At the r²SCAN+rVV10//rev-vdW-DF2 level, *N2O → *N2 + *O over Ir(111) (remark: the same calculation in rev-vdW-DF2 missed its lab check) shows an E_a from the adsorbed reactant of 0.05 eV and a transition-state level on the energy profile, with the gas-phase reactant as zero of -0.70 eV.
According to optB88-vdW//rev-vdW-DF2, the reaction Ti(N(CH3)2)4* → Ti(CH3NCH2)(N(CH3)2)3* + H* on Si-terminated C54-TiSi2(111) (remark: the same calculation in rev-vdW-DF2 missed its lab check; the barrier may be too low, as DFT didn't follow the whole path) has an E_a from the adsorbed reactant of 1.25 eV and a transition-state level on the energy profile, with the gas-phase reactant as zero of -0.73 eV.
At the rev-vdW-DF2 level, the dissociation step Al(N(CH3)2)Br2_ads → Al(N(CH3)2)Br_ads + Br_ads at the Al-terminated (110) facet of Al3Ta (remark: this method missed its lab check) shows an E_a from the adsorbed reactant of 0.49 eV and a transition-state level on the energy profile, with the gas-phase reactant as zero of -2.33 eV.
At the r²SCAN+rVV10//rev-vdW-DF2 level, the reaction CH3N(C)CHCH2* → CH3N(C)CHCH* + H* on Al/Co-terminated CoAl(110) (remark: the same calculation in rev-vdW-DF2 missed its lab check; the energy of spin polarization is rev-vdW-DF2's; the program warned about an electronic state; the slab's lower magnetic state isn't used) shows an E_a from the adsorbed reactant of 0.40 eV.
According to RPBE//rev-vdW-DF2, the reaction Al(MeCp)* → Al* + (MeCp)* on Al/Sc-terminated Al3Sc(111) (remark: DFT didn't follow the whole path) has an E_a from the adsorbed reactant of 0.73 eV and a transition-state level on the energy profile, with the gas-phase reactant as zero of -0.51 eV.
At the optB88-vdW//rev-vdW-DF2 level, the surface reaction Mo(NH3)F(ads) → Mo(NH2)F(ads) + H(ads) on the Mo/N-terminated (001) plane of β-Mo2N (remark: the same calculation in rev-vdW-DF2 missed its lab check) shows an E_a from the adsorbed reactant of 0.57 eV.
At the optB88-vdW//rev-vdW-DF2 level, CCCCC* → CCCC* + C* on the Ni-terminated δ-Ni2Si(100) surface (b < a < c) (remark: the same calculation in rev-vdW-DF2 missed its lab check) shows an E_a from the adsorbed reactant of 1.56 eV.
According to r²SCAN+rVV10//rev-vdW-DF2, CH2NH2* → CH2* + NH2* on Al-terminated RuAl(100) (remark: the same calculation in rev-vdW-DF2 missed its lab check; a stray imaginary mode, so a lower structure may lie near) has an E_a from the adsorbed reactant of 1.44 eV.
According to RPBE//rev-vdW-DF2, Br atom transfer from adsorbed AlBr2 to the Al-terminated Al3Ti(110) surface, leaving AlBr* has an E_a from the adsorbed reactant of 0.30 eV.
At the r²SCAN+rVV10//rev-vdW-DF2 level, dissociation of adsorbed CHCHCHCHCHCH2CHC into CHCHCHCHCHCHCHC* and H* on Al-terminated θ-CuAl2(001) (remark: the same calculation in rev-vdW-DF2 missed its lab check) shows an E_a from the adsorbed reactant of 1.07 eV.
According to rev-vdW-DF2, the reaction Zn(C2H5)(dmap)* → Zn(C2H5)* + dmap* on Cu(111) (dmap: 1-dimethylamino-2-propoxide) (remark: this method missed its lab check; DFT didn't follow the whole path) has an E_a from the adsorbed reactant of 0.27 eV and a transition-state level on the energy profile, with the gas-phase reactant as zero of -1.24 eV.
According to RPBE//rev-vdW-DF2, the reaction Zn(C2H5)(dmap)* → Zn(dmap)* + C2H5* on Ni(111) (dmap: 1-dimethylamino-2-propoxide) has an E_a from the adsorbed reactant of 0.55 eV and a transition-state level on the energy profile, with the gas-phase reactant as zero of 0.24 eV.
At the rev-vdW-DF2 level, the reaction Ru(OH)* → RuO* + H* on Ru(0001) (remark: this method missed its lab check) shows an E_a from the adsorbed reactant of 1.27 eV.
At the rev-vdW-DF2 level, the reaction CoCp(CO)* → Co(Cp)* + CO* on Co(0001) (remark: this method missed its lab check; the saddle has no imaginary mode on a rigid slab; the barrier may be far too high, as the path may not begin at the reactant's lowest pose; an earlier saddle may be higher) shows an E_a from the adsorbed reactant of 0.79 eV.
According to optB88-vdW//rev-vdW-DF2, the elementary step *AlH3(N(CH3)3) → *AlH3 + *N(CH3)3 on the (110) surface of molybdenum (remark: the same calculation in rev-vdW-DF2 missed its lab check; the barrier may be too low, as DFT didn't follow the whole path; it probably has a faster way to split) has an E_a from the adsorbed reactant of 1.38 eV and a transition-state level on the energy profile, with the gas-phase reactant as zero of -2.04 eV.
According to r²SCAN+rVV10//rev-vdW-DF2, the reaction CpH* → (Cp)* + H* on Ru/Si-terminated CsCl-type RuSi(110) (remark: the same calculation in rev-vdW-DF2 missed its lab check) has an E_a from the adsorbed reactant of 1.10 eV and a transition-state level on the energy profile, with the gas-phase reactant as zero of -0.42 eV.
At the RPBE//rev-vdW-DF2 level, Rh(CO)2* → Rh(CO)* + CO* on Rh(111) shows an E_a from the adsorbed reactant of 0.12 eV.
At the rev-vdW-DF2 level, the reaction CH3Cl* → CH3* + Cl* on Si-terminated hexagonal MoSi2(10-11) (remark: this method missed its lab check) shows an E_a from the adsorbed reactant of 0.96 eV and a transition-state level on the energy profile, with the gas-phase reactant as zero of 0.60 eV.
According to optB88-vdW//rev-vdW-DF2, Ta(NH2)Br5* → Ta(HBr)(NH)Br4* on the N-terminated ε-TaN(10-11) surface (remark: the same calculation in rev-vdW-DF2 missed its lab check; the barrier may be far too high, as the path may not begin at the reactant's lowest pose) has an E_a from the adsorbed reactant of 2.07 eV.
According to RPBE//rev-vdW-DF2, the elementary step SiFI2* → SiFI* + I* on the Si-terminated (011) surface of PtSi (axes b < a < c) (remark: the saddle has no imaginary mode on a rigid slab) has an E_a from the adsorbed reactant of 0.36 eV.
According to optB88-vdW//rev-vdW-DF2, the reaction cyclo[CH(SiI)CHCHCHCH]* → (Cp)* + SiI* on Si-terminated CoSi2(111) (remark: the same calculation in rev-vdW-DF2 missed its lab check) has an E_a from the adsorbed reactant of 0.51 eV.
According to rev-vdW-DF2, *SiH2OH → *SiHOH + *H over W(110) (remark: this method missed its lab check) has an E_a from the adsorbed reactant of 0.03 eV.
According to optB88-vdW//rev-vdW-DF2, the decomposition of chemisorbed or physisorbed CH2CHNH to surface-bound CH2CHN and H on Al/Ni-terminated NiAl(110) (remark: the same calculation in rev-vdW-DF2 missed its lab check) has an E_a from the adsorbed reactant of 1.05 eV.
At the rev-vdW-DF2 level, the reaction Ti(CH3CH(CH3)O)3* → Ti(CH3CH(CH3)O)2* + CH3CH(CH3)O* on N/Ti-terminated TiN(100) (remark: this method missed its lab check) shows an E_a from the adsorbed reactant of 1.41 eV.